* Zn3CuTe4 in P-43m, cubic: MACE-MPA-0 (machine-learned potential) softest optical mode frequency at q = 0 (negative if unstable) 50.11 cm-1
* Zr2Hf in P6/mmm, hexagonal, biaxial ε_∥ = -1%, (0001) plane: SevenNet-l3i5 (machine-learned potential) softest optical mode frequency at q = 0 (negative if unstable) 27.61 cm-1
* InGa5Sb6 in R3, +2% biaxial strain in the (0001) plane: PET-OMAD-S (machine-learned potential) softest optical mode frequency at q = 0 (negative if unstable) 37.18 cm-1
* MoCuAl2 in P4/mmm: PBEsol softest optical mode frequency at q = 0 (negative if unstable) 166.3 cm-1
* LaOBr in P4/nmm, tetragonal: PBEsol+U softest optical mode frequency at q = 0 (negative if unstable) 93.09 cm-1
* CsI in P63/mmc: r2SCAN softest optical mode frequency at q = 0 (negative if unstable) 40.06 cm-1
* PdFe4Hf in F-43m, cubic: r2SCAN softest optical mode frequency at q = 0 (negative if unstable) 120.5 cm-1
* Zn2GeSiSb4 in I-4, tetragonal: PBEsol softest optical mode frequency at q = 0 (negative if unstable) 49.87 cm-1, mean phonon thermal conductivity κ_ph at a temperature of 300 K 14.39 W/(m K), κ_lat ⊥ c at 300 K 14.52 W/(m K), c-axis κ_lat at 300 K 14.12 W/(m K), mean κ_lat of the monoisotopic crystal at T = 300 K 14.72 W/(m K)
* Ba4SSe3 in Cmmm, orthorhombic, biaxial ε_∥ = -2.4%, (100) plane: PBEsol softest optical mode frequency at q = 0 (negative if unstable) 47.27 cm-1, orientationally averaged electronic relative permittivity ε_r,∞ 5.488, n_∞ (orientational average) 2.343
* PbB2GeO6 in R-3, rhombohedral, keeping the CaB2GeO6 lattice: MACE-MPA-0 (machine-learned potential) softest optical mode frequency at q = 0 (negative if unstable) 107.8 cm-1
* Bi2SrLi4 in R-3m, rhombohedral: PBEsol softest optical mode frequency at q = 0 (negative if unstable) 46.41 cm-1
* GaLiSSe in I212121, orthorhombic, biaxial ε_∥ = -1%, (010) plane: HSE06 softest optical mode frequency at q = 0 (negative if unstable) 91.48 cm-1
* AuV8 in I4/mmm, tetragonal, biaxial ε_∥ = +2%, (001) plane: PBEsol softest optical mode frequency at q = 0 (negative if unstable) 105.8 cm-1
* Bi3AuCo in P21/m, monoclinic, +2% (001) biaxial strain, out-of-plane dimension fixed: PBEsol softest optical mode frequency at q = 0 (negative if unstable) 29.71 cm-1
* WZrS4 in P-6m2, hexagonal: r²SCAN+D3(BJ) softest optical mode frequency at q = 0 (negative if unstable) 28.40 cm-1
* Al2GaBAs4 in Amm2, orthorhombic: PET-OMAD-S (machine-learned potential) softest optical mode frequency at q = 0 (negative if unstable) 44.50 cm-1, mean phonon thermal conductivity κ_ph at a temperature of 300 K 24.85 W/(m K), mean κ_lat of the monoisotopic crystal at T = 300 K 25.13 W/(m K)
* Hf5BN4 in I4/m, at 3 GPa: r2SCAN softest optical mode frequency at q = 0 (negative if unstable) 127.7 cm-1
* Ga2O3 in R3m, rhombohedral: PBEsol softest optical mode frequency at q = 0 (negative if unstable) 126.2 cm-1, mean phonon thermal conductivity κ_ph at a temperature of 300 K 7.909 W/(m K), κ_lat ⊥ c at 300 K 7.909 W/(m K), c-axis κ_lat at 300 K 7.908 W/(m K), mean κ_lat of the monoisotopic crystal at T = 300 K 7.949 W/(m K) [expt.: Ga2O3 (β, C2/m): thermal conductivity 21 W/(m K)]
* PdPtYLa in F-43m, cubic: PET-OMat-S (machine-learned potential) softest optical mode frequency at q = 0 (negative if unstable) 32.17 cm-1
* wurtzite CdS in P63mc, hexagonal, sheared by +0.75% between the [0001] and [1-100] axes: r2SCAN softest optical mode frequency at q = 0 (negative if unstable) 42.01 cm-1, mean phonon thermal conductivity κ_ph at a temperature of 300 K 13.52 W/(m K), κ_lat ⊥ c at 300 K 13.32 W/(m K), c-axis κ_lat at 300 K 13.92 W/(m K), mean κ_lat of the monoisotopic crystal at T = 300 K 14.19 W/(m K) [expt.: unstrained CdS (P63mc): thermal conductivity 15.9 W/(m K) (287 K); unstrained CdS (greenockite, P63mc): thermal conductivity 14 W/(m K) (in the basal plane); unstrained CdS (wurtzite, P63mc): thermal conductivity 0.2 W/(cm K) (along c)]
* Zn2SnSiN4 in I-4: PBEsol softest optical mode frequency at q = 0 (negative if unstable) 156.7 cm-1, orientationally averaged electronic relative permittivity ε_r,∞ 6.315, mean phonon thermal conductivity κ_ph at a temperature of 300 K 39.68 W/(m K), κ_lat ⊥ c at 300 K 39.72 W/(m K), c-axis κ_lat at 300 K 39.59 W/(m K), mean κ_lat of the monoisotopic crystal at T = 300 K 43.65 W/(m K)
* CoSrF6 in R-3m, rhombohedral, +2.25% [1-100] uniaxial strain: PET-OMat-S (machine-learned potential) softest optical mode frequency at q = 0 (negative if unstable) -59.33 cm-1
* Ti2Ta2C3 in C2/m: PBEsol softest optical mode frequency at q = 0 (negative if unstable) 146.8 cm-1
* C38-type AlMnGe, -2% [001] uniaxial strain: r2SCAN softest optical mode frequency at q = 0 (negative if unstable) 124.5 cm-1
* Sn2PtSrSi in I4mm, tetragonal: PBEsol softest optical mode frequency at q = 0 (negative if unstable) 82.42 cm-1
* Sc3GeSe2 in Immm, orthorhombic, +3% strain along [100], no Poisson relaxation: r2SCAN softest optical mode frequency at q = 0 (negative if unstable) 112.5 cm-1
* TlKI2 in R3m, rhombohedral: PBEsol softest optical mode frequency at q = 0 (negative if unstable) 43.05 cm-1, orientationally averaged electronic relative permittivity ε_r,∞ 4.141, n_∞ (orientational average) 2.035, birefringence (n_e − n_o) -0.019
* WPd2Ag in P4/mmm, +1.5% biaxial strain in the (001) plane: PBEsol softest optical mode frequency at q = 0 (negative if unstable) 96.36 cm-1
* Fe4TiSi3 in P4/mmm: PBEsol softest optical mode frequency at q = 0 (negative if unstable) 205.4 cm-1
* TlYK2I6 in R3, rhombohedral: PBEsol softest optical mode frequency at q = 0 (negative if unstable) 27.36 cm-1, orientationally averaged electronic relative permittivity ε_r,∞ 3.950, n_∞ (orientational average) 1.987, birefringence (n_e − n_o) 0.004
* PbSnHfBa3O9 in P3m1, trigonal: MACE-MPA-0+D3(BJ) (machine-learned potential) softest optical mode frequency at q = 0 (negative if unstable) 53.27 cm-1
* SiGe in P-4m2, tetragonal: r2SCAN softest optical mode frequency at q = 0 (negative if unstable) 83.48 cm-1, mean phonon thermal conductivity κ_ph at a temperature of 300 K 44.49 W/(m K), κ_lat ⊥ c at 300 K 50.18 W/(m K), c-axis κ_lat at 300 K 33.11 W/(m K), mean κ_lat of the monoisotopic crystal at T = 300 K 50.54 W/(m K)